Simulation summary

F on the C sublattice at the Si-terminated core of the Frank partial dislocation of vacancy character in carborundum (P6_3mc) (polytype 4H, Burgers vector b = 1/4[0001], line sense ⟨11-20⟩, fault lying in (0001), best core structure located, defects 12.3 Å apart along the core) was studied in r²SCAN, where its distance between F and its closest neighboring atom at the core, charge 0 equals 1.63 angstrom, its Löwdin charge on F at the dislocation core in charge state 0 equals -0.46 e, its distance of the lowest-energy site from the dislocation core centre, charge state 0 equals 0.9 angstrom and its ΔV/V (Voronoi) of its most favorable site in the clean core (q = 0) equals 8.6 %.